Relaxed structures from a DFT study of S on As's site at the As core of the 90° Shockley partial in AlAs (F-43m)

They can include metastable forms and reference structures, such as a clean host or a free molecule. Learned potentials proposed many of the starting structures, and made any amorphous part.

The defect in the dipole's cell (Al288As287S, net moment 1 μB), relaxed in r2SCAN:
576
Lattice="19.6482 -19.728 0.0167 22.0094 19.728 -0.0284 0 0 16.0645" pbc="T T T"
Al 22.732 -16.024 0.011
As 22.632 -13.561 0.008
Al 18.007 -12.732 0.009
As 10.987 -10.274 0.018
As 17.978 -10.269 0.008
As 24.895 -10.251 0.005
Al 27.204 -9.459 0.002
Al 20.301 -9.45 0.008
As 20.34 -6.988 0.01
As 27.226 -7.005 0.014
Al 22.657 -6.16 0.01
Al 29.529 -6.216 0.035
Al 8.612 -6.126 0.015
Al 15.716 -6.148 0.002
As 29.605 -3.758 0.005
As 8.518 -3.669 0.017
As 15.851 -3.691 -0.001
As 22.798 -3.7 0.003
Al 3.815 -2.864 0.005
Al 18.211 -2.87 0.007
Al 25.118 -2.86 -0.002
As 18.575 -0.428 0
Al 1.104 0.417 0.008
Al 7.93 0.403 0.038
Al 20.89 0.423 -0.008
As 28.216 2.832 -0.011
As 35.475 2.833 0.001
As 21.194 2.874 0.003
Al 23.524 3.71 0.003
Al 16.687 3.755 0.003
As 30.648 6.09 0.027
As 16.755 6.197 0.009
As 23.636 6.17 0.003
Al 19.051 7 0.003
Al 25.966 6.985 0.007
Al 32.981 6.962 -0.004
As 26.001 9.45 0
As 19.068 9.452 0.005
Al 14.457 10.215 0.024
Al 21.369 10.281 -0.005
Al 28.329 10.276 0.007
As 21.324 12.741 -0.013
As 28.301 12.742 -0.009
Al 16.722 13.483 -0.009
Al 23.633 13.566 -0.015
As 3.439 -0.417 0.068
Al 30.616 3.597 0.076
As 14.431 12.662 0.066
Al 31.914 -3.009 0.206
Al 13.973 0.617 0.255
As 32.459 -0.605 0.685
Al 11.649 0.607 1.363
As 34.759 -0.615 1.733
As 12.26 -3.576 1.86
As 28.809 -0.47 1.948
As 10.966 2.935 1.923
As 16.979 -16.843 2.006
Al 19.292 -16.014 2.014
As 19.174 -13.556 2.014
As 26.063 -13.526 1.993
Al 14.476 -12.761 2.016
Al 21.485 -12.737 2.015
As 14.475 -10.279 2.012
As 21.45 -10.277 2.014
As 28.335 -10.278 2.002
Al 30.649 -9.525 2.012
Al 9.828 -9.402 2.03
Al 16.812 -9.448 2.017
Al 23.756 -9.449 2.016
As 30.642 -7.091 2.019
As 16.855 -6.978 2.023
As 23.787 -6.992 2.015
As 9.842 -6.908 2.021
Al 19.193 -6.161 2.02
Al 26.093 -6.184 2.017
Al 12.193 -6.06 1.953
As 5.03 -3.671 2.023
As 19.333 -3.699 2.025
As 26.196 -3.724 2.008
Al 35.145 -3.042 2.002
Al 21.672 -2.862 2.013
Al 28.497 -2.923 2.014
Al 14.703 -2.815 1.991
As 21.979 -0.411 2.017
Al 17.542 0.407 2.041
Al 24.312 0.433 1.983
Al 39.34 0.435 1.968
As 4.225 2.869 1.998
As 17.767 2.868 2.013
As 24.683 2.878 2.009
Al 34.193 3.584 2.008
Al 20.069 3.702 2.017
Al 27.053 3.677 2.009
Al 6.488 3.753 1.963
Al 13.231 3.799 1.972
As 27.139 6.147 2.013
As 34.146 6.081 1.997
As 13.291 6.238 2.003
As 20.179 6.162 2.013
Al 8.712 7.008 1.961
Al 15.602 6.984 2.015
Al 22.488 6.997 2.012
Al 29.486 6.952 2.038
As 15.611 9.429 2.028
As 29.516 9.441 2.015
As 22.523 9.46 2.007
Al 17.908 10.25 2.012
Al 24.841 10.287 2.007
As 17.868 12.704 2.009
As 24.811 12.752 1.997
Al 20.159 13.545 1.997
Al 27.133 13.592 2.001
As 20.036 16.003 1.977
Al 22.325 16.847 1.977
As 22.002 19.303 1.983
Al 32.933 -6.308 2.113
Al 7.357 -2.792 2.058
As 15.267 -0.419 2.069
Al 4.645 0.422 2.053
As 31.759 2.773 2.135
As 32.887 -3.873 2.237
As 7.024 -0.343 2.179
Al 31.054 0.404 2.426
As 11.792 -0.387 3.678
Al 11.202 -2.76 3.929
As 38.124 -0.424 3.906
Al 27.699 0.409 3.921
Al 35.748 0.418 3.856
As 20.443 -16.852 4.021
Al 22.744 -16.025 4.026
As 15.678 -13.565 4.019
As 22.629 -13.568 4.022
Al 18.005 -12.739 4.021
Al 24.927 -12.745 4.017
As 10.992 -10.276 4.031
As 17.98 -10.277 4.021
As 24.883 -10.292 4.02
Al 20.302 -9.455 4.021
Al 27.185 -9.498 4.013
Al 13.317 -9.4 4.013
As 27.183 -7.057 4.021
As 20.344 -6.994 4.022
As 13.339 -6.91 3.994
Al 29.496 -6.339 4.025
Al 22.658 -6.162 4.021
Al 15.699 -6.121 4.03
Al 8.685 -6.008 4.032
As 29.487 -3.921 4.01
As 36.283 -3.774 4.03
As 15.806 -3.655 4.042
As 22.791 -3.703 4.021
As 8.714 -3.492 4.037
Al 3.793 -2.875 4.022
Al 18.191 -2.854 4.034
Al 25.105 -2.874 4.016
As 3.447 -0.422 4.016
As 25.393 -0.421 4
Al 1.13 0.422 3.997
Al 14.087 0.395 4.043
As 28.21 2.834 4.04
As 14.319 2.87 3.968
As 21.206 2.875 4.024
As 35.454 2.859 3.994
As 7.562 3.014 3.998
Al 16.62 3.684 4.011
Al 23.534 3.713 4.018
Al 37.796 3.702 3.979
Al 9.863 3.783 3.953
As 16.72 6.144 4.021
As 9.855 6.23 3.963
As 23.648 6.176 4.018
Al 12.153 7.015 4.011
Al 19.024 6.97 4.018
Al 25.98 6.997 4.019
Al 32.99 6.96 4.012
As 19.053 9.428 4.017
As 12.147 9.453 4.019
As 26.024 9.47 4.013
Al 14.464 10.202 4.042
Al 21.355 10.267 4.014
Al 28.356 10.316 4.015
As 21.316 12.727 4.005
As 28.362 12.805 4.003
Al 16.723 13.497 4.023
Al 23.623 13.556 4.002
As 23.496 16.014 3.989
Al 18.881 16.85 3.974
As 18.562 -0.41 4.096
Al 20.896 0.423 4.054
Al 30.62 3.623 4.133
As 30.648 6.106 4.072
As 14.449 12.638 4.077
Al 31.7 -3.045 4.239
Al 8.045 0.614 4.272
As 31.187 -0.629 4.758
Al 10.365 0.604 5.386
As 28.894 -0.618 5.8
As 34.83 -0.48 5.894
Al 39.303 0.421 5.928
As 10.977 2.939 5.94
As 16.958 -16.852 6.017
Al 19.279 -16.025 6.027
As 19.165 -13.565 6.031
As 26.061 -13.525 6.04
Al 14.515 -12.72 6.028
Al 21.479 -12.745 6.032
As 21.443 -10.284 6.032
As 28.336 -10.277 6.022
As 14.494 -10.25 6.018
Al 23.749 -9.459 6.025
Al 30.645 -9.505 6.046
Al 9.83 -9.403 6.039
Al 16.828 -9.437 6.028
As 16.872 -6.975 6.025
As 23.775 -7.004 6.031
As 9.842 -6.91 6.037
Al 19.207 -6.158 6.031
Al 26.082 -6.213 6.028
Al 12.19 -6.06 6.022
As 26.163 -3.761 6.035
As 5.008 -3.703 6.021
As 19.352 -3.701 6.032
As 12.25 -3.572 6.024
Al 28.468 -3.033 6.015
Al 21.692 -2.864 6.039
Al 35.128 -2.944 6.018
Al 7.322 -2.809 6.029
As 22.038 -0.417 6.044
Al 24.356 0.438 6.028
As 4.216 2.875 6.025
As 17.741 2.866 6.026
As 24.68 2.886 6.032
Al 13.263 3.732 5.987
Al 20.056 3.694 6.025
Al 27.037 3.692 6.032
Al 34.277 3.697 6.038
Al 6.488 3.753 6.032
As 13.285 6.187 6.009
As 20.171 6.157 6.026
As 27.135 6.159 6.034
As 34.199 6.162 6.019
Al 8.714 7.004 5.983
Al 15.592 6.966 6.03
Al 22.484 6.989 6.024
As 15.609 9.412 6.046
As 22.518 9.451 6.021
As 29.512 9.462 6.031
Al 17.908 10.235 6.025
Al 24.837 10.275 6.019
As 17.876 12.687 6.02
As 24.802 12.737 6.009
Al 20.159 13.552 6.01
Al 27.122 13.569 6.006
As 20.033 16.015 5.99
Al 22.325 16.856 5.995
As 22.006 19.315 5.969
As 30.641 -7.065 6.053
Al 32.945 -6.307 6.094
Al 14.663 -2.792 6.067
As 6.75 -0.41 6.104
Al 4.478 0.413 6.063
Al 17.366 0.419 6.086
As 31.946 2.833 6.149
Al 29.476 6.982 6.057
As 32.912 -3.869 6.159
As 14.983 -0.345 6.193
Al 32.612 0.454 6.417
As 10.221 -0.404 7.684
Al 10.837 -2.785 7.938
Al 35.964 0.394 7.873
As 20.432 -16.854 8.038
Al 22.732 -16.024 8.044
As 15.681 -13.556 8.039
As 22.632 -13.561 8.04
Al 18.009 -12.732 8.042
Al 24.921 -12.701 8.033
As 17.981 -10.267 8.041
As 24.896 -10.25 8.036
Al 27.205 -9.458 8.027
Al 13.326 -9.425 8.031
Al 20.305 -9.447 8.041
As 13.369 -6.952 8.009
As 20.347 -6.984 8.044
As 27.228 -7.001 8.038
Al 22.666 -6.156 8.042
Al 29.534 -6.219 8.049
Al 8.612 -6.125 8.048
Al 15.72 -6.145 8.035
As 36.266 -3.799 8.016
As 8.518 -3.669 8.049
As 15.855 -3.688 8.032
Al 3.814 -2.864 8.039
Al 18.215 -2.867 8.04
Al 25.147 -2.859 8.049
As 18.582 -0.425 8.035
As 25.568 -0.416 7.978
As 38.267 -0.435 7.966
Al 1.102 0.417 8.042
Al 20.9 0.425 8.03
Al 27.956 0.395 7.961
As 28.25 2.841 8.02
As 35.475 2.83 8.029
As 7.627 2.88 8.013
As 21.196 2.876 8.036
As 14.4 3.019 8.02
Al 23.526 3.713 8.037
Al 37.8 3.709 8.011
Al 9.881 3.769 7.955
Al 16.685 3.757 8.036
As 9.851 6.215 7.988
As 16.753 6.199 8.041
As 23.637 6.171 8.036
Al 12.154 6.993 8.02
Al 19.05 7.002 8.036
Al 25.969 6.983 8.041
Al 32.991 6.973 8.03
As 12.145 9.441 8.036
As 26.002 9.448 8.033
As 19.067 9.454 8.037
Al 21.368 10.283 8.028
Al 28.329 10.277 8.041
As 21.324 12.743 8.02
As 28.301 12.743 8.024
Al 16.723 13.481 8.022
Al 23.633 13.567 8.018
As 23.511 16.026 8.004
Al 18.878 16.828 8.003
As 10.991 -10.265 8.051
As 29.615 -3.754 8.075
As 22.82 -3.692 8.053
As 3.437 -0.416 8.102
Al 7.93 0.403 8.072
Al 30.641 3.633 8.114
As 30.653 6.115 8.06
Al 14.459 10.204 8.054
As 14.436 12.647 8.085
Al 31.934 -3.017 8.214
Al 13.97 0.619 8.289
As 32.498 -0.616 8.675
Al 11.647 0.608 9.397
As 34.771 -0.619 9.763
As 12.259 -3.575 9.892
As 16.977 -16.843 10.039
Al 19.291 -16.013 10.047
As 19.175 -13.555 10.048
As 26.065 -13.519 10.026
Al 14.481 -12.758 10.049
Al 21.488 -12.733 10.048
As 14.478 -10.276 10.045
As 21.456 -10.273 10.047
As 28.334 -10.267 10.035
Al 23.763 -9.444 10.048
Al 26.103 -6.179 10.04
Al 12.193 -6.06 9.985
Al 35.138 -3.046 10.042
Al 21.679 -2.854 10.048
Al 14.702 -2.815 10.021
As 28.886 -0.471 10.041
As 22.029 -0.406 10.033
Al 24.385 0.428 9.998
Al 39.324 0.433 9.993
As 4.227 2.872 10.031
As 10.966 2.935 9.957
As 17.767 2.87 10.044
As 24.697 2.878 10.035
Al 34.199 3.59 10.04
Al 20.068 3.705 10.047
Al 6.489 3.758 9.997
Al 13.231 3.797 10.007
As 27.145 6.142 10.044
As 34.153 6.086 10.029
As 13.293 6.236 10.041
As 20.178 6.165 10.044
Al 8.713 7.015 9.995
Al 15.604 6.984 10.049
Al 22.488 6.998 10.044
As 29.517 9.444 10.049
As 22.523 9.461 10.039
Al 17.91 10.25 10.045
Al 24.841 10.288 10.039
As 17.869 12.705 10.041
As 24.811 12.753 10.029
Al 20.159 13.547 10.029
Al 27.133 13.593 10.034
As 20.035 16.006 10.011
Al 22.324 16.85 10.01
As 21.991 19.305 10.013
Al 30.64 -9.503 10.06
Al 9.83 -9.401 10.064
Al 16.815 -9.445 10.05
As 16.86 -6.975 10.056
As 23.797 -6.985 10.05
As 30.632 -7.046 10.067
As 9.843 -6.907 10.054
Al 32.951 -6.339 10.132
Al 19.198 -6.156 10.052
As 5.031 -3.671 10.056
As 19.339 -3.694 10.058
As 26.239 -3.718 10.078
Al 28.533 -2.907 10.068
Al 7.357 -2.791 10.091
As 15.267 -0.419 10.099
Al 4.645 0.424 10.086
Al 17.541 0.409 10.071
Al 27.067 3.669 10.051
Al 29.49 6.956 10.078
As 15.613 9.429 10.062
As 32.877 -3.915 10.243
As 7.024 -0.342 10.212
As 31.775 2.791 10.157
Al 31.174 0.402 10.433
As 11.792 -0.388 11.711
As 38.118 -0.423 11.94
Al 35.736 0.412 11.906
Al 24.936 -12.728 12.05
Al 27.206 -9.468 12.048
Al 13.316 -9.401 12.045
As 13.339 -6.911 12.026
Al 11.201 -2.76 11.962
As 3.444 -0.42 12.047
As 25.428 -0.412 12.034
Al 1.125 0.425 12.027
As 14.321 2.867 12
As 35.449 2.854 12.029
As 7.563 3.016 12.031
Al 16.62 3.685 12.043
Al 23.539 3.709 12.046
Al 37.791 3.698 12.013
Al 9.864 3.786 11.985
As 9.856 6.234 11.996
As 23.65 6.173 12.046
Al 12.152 7.019 12.043
Al 25.981 6.996 12.048
Al 32.99 6.957 12.046
As 19.055 9.428 12.049
As 26.025 9.47 12.043
Al 21.357 10.267 12.046
Al 28.356 10.316 12.05
As 21.316 12.728 12.037
As 28.362 12.805 12.036
Al 23.623 13.557 12.034
As 23.496 16.016 12.02
Al 18.876 16.852 12.008
As 20.445 -16.847 12.053
Al 22.748 -16.018 12.058
As 15.677 -13.567 12.052
As 22.637 -13.558 12.055
Al 18.005 -12.739 12.054
As 10.993 -10.278 12.064
As 17.982 -10.276 12.053
As 24.901 -10.268 12.053
Al 20.304 -9.453 12.054
As 20.348 -6.991 12.055
As 27.205 -7.004 12.059
Al 29.507 -6.273 12.071
Al 22.662 -6.157 12.055
Al 15.698 -6.121 12.061
Al 8.685 -6.008 12.065
S 29.531 -3.849 12.078
As 36.276 -3.776 12.067
As 15.803 -3.654 12.072
As 22.798 -3.698 12.054
As 8.714 -3.492 12.07
Al 3.793 -2.873 12.054
Al 18.186 -2.851 12.061
Al 25.108 -2.856 12.062
As 18.573 -0.409 12.117
Al 14.087 0.393 12.074
Al 20.911 0.423 12.067
Al 27.762 0.386 12.055
As 28.218 2.829 12.078
As 21.209 2.876 12.05
As 16.722 6.145 12.055
As 30.651 6.098 12.105
Al 19.025 6.97 12.051
As 12.149 9.461 12.052
Al 14.469 10.202 12.078
As 14.452 12.638 12.114
Al 16.726 13.497 12.056
Al 31.77 -3.019 12.225
Al 30.623 3.61 12.168
Al 8.046 0.616 12.304
As 31.425 -0.66 12.602
Al 10.366 0.605 13.417
As 14.49 -10.256 14.049
As 28.92 -0.548 13.972
As 34.873 -0.477 13.976
Al 39.3 0.419 13.963
As 10.978 2.94 13.971
Al 13.265 3.729 14.016
As 13.288 6.184 14.036
Al 8.716 7.011 14.014
Al 24.838 10.274 14.05
As 24.802 12.737 14.04
Al 20.16 13.553 14.042
Al 27.122 13.57 14.039
As 20.033 16.016 14.02
Al 22.325 16.857 14.025
As 22.005 19.316 14.001
As 16.957 -16.853 14.051
Al 19.279 -16.025 14.059
As 19.166 -13.564 14.063
As 26.064 -13.518 14.072
Al 14.508 -12.728 14.06
Al 21.481 -12.743 14.064
As 21.447 -10.281 14.064
As 28.339 -10.266 14.056
Al 23.753 -9.454 14.06
Al 30.641 -9.482 14.066
Al 9.829 -9.406 14.071
Al 16.825 -9.441 14.06
As 16.868 -6.978 14.055
As 23.779 -6.998 14.065
As 30.64 -7.023 14.082
As 9.841 -6.912 14.069
Al 32.958 -6.296 14.134
Al 19.203 -6.16 14.061
Al 26.084 -6.202 14.078
Al 12.189 -6.062 14.054
As 26.202 -3.755 14.051
As 5.008 -3.702 14.053
As 19.34 -3.703 14.058
As 12.249 -3.574 14.056
Al 21.676 -2.863 14.061
Al 28.474 -2.914 14.077
Al 35.118 -2.939 14.051
Al 7.322 -2.809 14.061
Al 14.663 -2.793 14.099
As 6.75 -0.41 14.135
As 22.024 -0.417 14.065
Al 4.478 0.415 14.093
Al 17.372 0.417 14.11
Al 24.34 0.437 14.052
As 4.218 2.878 14.056
As 17.743 2.864 14.056
As 24.678 2.885 14.061
Al 20.059 3.692 14.054
Al 27.036 3.697 14.063
Al 34.26 3.679 14.073
Al 6.489 3.758 14.064
As 34.192 6.148 14.052
As 20.173 6.155 14.057
As 27.132 6.163 14.063
Al 15.594 6.967 14.064
Al 22.486 6.987 14.054
Al 29.476 6.974 14.09
As 15.611 9.416 14.083
As 22.519 9.449 14.052
As 29.512 9.456 14.063
Al 17.91 10.235 14.058
As 17.877 12.687 14.054
As 32.885 -3.862 14.194
As 14.987 -0.346 14.222
As 31.935 2.789 14.18
Al 32.619 0.402 14.42
As 10.221 -0.404 15.715
Al 35.989 0.404 15.935
As 13.366 -6.956 16.041
As 36.266 -3.799 16.041
Al 10.838 -2.785 15.97
As 25.453 -0.415 16.05
As 38.285 -0.435 16.013
Al 27.813 0.386 15.965
As 7.627 2.88 16.043
Al 37.798 3.711 16.044
Al 9.882 3.769 15.985
As 9.852 6.215 16.017
Al 12.156 6.993 16.04
As 12.148 9.44 16.046
As 23.512 16.025 16.034
Al 18.878 16.828 16.033
As 20.432 -16.854 16.07
As 15.68 -13.556 16.071
Al 24.921 -12.702 16.067
Al 13.322 -9.431 16.062
As 14.402 3.017 16.051
